Calculated properties

We ran r2SCAN+U on Li2CoO3 (C2/m, monoclinic) and found that its net magnetic moment is 0.00 μB/atom. When NaAl4As3Te2 (Amm2, orthorhombic) is calculated with HSEsol, the formation energy is -0.66 eV/atom. We ran PBE on Ti2Cu (I4/mcm) and found that its volume is 15.6 Å³/atom. When α-BaZn2As2 is calculated with PBE, the density is 5.85 g/cm³, the energy above competing phases is -96 meV/atom and the cohesive energy is 2.70 eV/atom. When Au2MoO4 (I41/amd, tetragonal) is calculated with PBE, the density is 1.43 g/cm³, the energy above competing phases is 108 meV/atom and the cohesive energy is 4.58 eV/atom. We ran PBE on HfPtAl (Pnma, orthorhombic) and found that its net magnetic moment is 0.00 μB/atom. When ScW7 (Im-3m, cubic) is calculated with r2SCAN, the density is 17.10 g/cm³, the energy above competing phases is 135 meV/atom, the cohesive energy is 7.34 eV/atom and the states at Fermi level is 0.62 per eV per atom. When CdMnCrO4 (C2/c, monoclinic) is calculated with r2SCAN+U, the formation energy is -1.98 eV/atom. We ran r2SCANh on Li3TlO2 (P4/nmm, tetragonal) and found that its net magnetic moment is 0.00 μB/atom. We ran r2SCAN+U on Li4Mn5O12 (C2, monoclinic) and found that its formation energy is -1.99 eV/atom. We ran r2SCAN+rVV10 on Cs2Mn7As4Te2 (Cmm2, orthorhombic) and found that its formation energy is -0.65 eV/atom. When Heusler Co2HfGa is calculated with r2SCAN, the calculated band gap is 0.00 eV.